Simulation summary

RbK2Bi (P-6m2) | PET-MAD-S 1.6 (machine-learned potential) (remark: without LO-TO splitting) | highest Γ-point phonon frequency: 119 cm^-1
PdNi6 (R-3m) | MEAM (force field) (remark: without LO-TO splitting) | highest Γ-point phonon frequency: 304 cm^-1
TiCu8 (I4/mmm) | EAM (force field) (remark: without LO-TO splitting) | highest Γ-point phonon frequency: 279 cm^-1
ZrRuIrAl (F-43m) | DFT-PBEsol (remark: without LO-TO splitting) | highest Γ-point phonon frequency: 286 cm^-1
RhCu3Al6 (P3m1) | PET-MAD-S 1.6 (machine-learned potential) (remark: without LO-TO splitting) | highest Γ-point phonon frequency: 372 cm^-1
Ti3Ni3Ge2Si (P-62m) | PET-OMat-S (machine-learned potential) (remark: without LO-TO splitting) | highest Γ-point phonon frequency: 365 cm^-1
Ti2Pt3Zn2 (R-3m) | SevenNet-0 (machine-learned potential) (remark: without LO-TO splitting) | highest Γ-point phonon frequency: 198 cm^-1
ScZrGa4 (Imm2) | DFT-PBEsol (remark: without LO-TO splitting) | highest Γ-point phonon frequency: 248 cm^-1
MnFe2Ni3 (Amm2) | PET-OMat-S (machine-learned potential) (remark: without LO-TO splitting) | highest Γ-point phonon frequency: 287 cm^-1
Ti2NbZn (I4/mmm) | PET-MAD-S 1.6 (machine-learned potential) (remark: without LO-TO splitting) | highest Γ-point phonon frequency: 271 cm^-1
Ag2In2Sn (P4/mbm) | DFT-PBEsol (remark: without LO-TO splitting) | highest Γ-point phonon frequency: 163 cm^-1
Cd4ZnSe5 (R3m) | PET-OMat-S (machine-learned potential) (remark: without LO-TO splitting) | highest Γ-point phonon frequency: 209 cm^-1
Ga2Al2NP3 (P3m1) | DFT-PBEsol (remark: without LO-TO splitting) | highest Γ-point phonon frequency: 588 cm^-1
Ti3CN2 (Cmcm) | DFT-PBEsol (remark: without LO-TO splitting) | highest Γ-point phonon frequency: 638 cm^-1
Ti2Se3 (R-3c) | DFT-PBEsol (remark: without LO-TO splitting) | highest Γ-point phonon frequency: 310 cm^-1
Sr3MgIn (Cmcm) | DFT-PBEsol (remark: without LO-TO splitting) | highest Γ-point phonon frequency: 165 cm^-1
Zr2MoN3 (C2/m) | MACE-MPA-0 (machine-learned potential) (remark: without LO-TO splitting) | highest Γ-point phonon frequency: 517 cm^-1
BaNbRhAs2 (I-4m2) | MACE-MPA-0 (machine-learned potential) (remark: without LO-TO splitting) | highest Γ-point phonon frequency: 207 cm^-1
MnHfSb2 (P-3m1) | DFT-PBEsol (remark: without LO-TO splitting) | highest Γ-point phonon frequency: 219 cm^-1
LiAgMoO4 (I-4) | PET-MAD-S 1.6 (machine-learned potential) (remark: without LO-TO splitting) | highest Γ-point phonon frequency: 876 cm^-1
CuGeNO (Pmc21) | SevenNet-l3i5 (machine-learned potential) (remark: without LO-TO splitting) | highest Γ-point phonon frequency: 782 cm^-1
ScMo2Al4 (I4/mmm) | PET-OMAD-S (machine-learned potential) (remark: without LO-TO splitting) | highest Γ-point phonon frequency: 412 cm^-1
Cr4AuGeC2 (P-6m2) | MACE-MPA-0 (machine-learned potential) (remark: without LO-TO splitting) | highest Γ-point phonon frequency: 433 cm^-1
ZrMnPt2 (I-4m2) | DFT-PBEsol (remark: without LO-TO splitting) | highest Γ-point phonon frequency: 235 cm^-1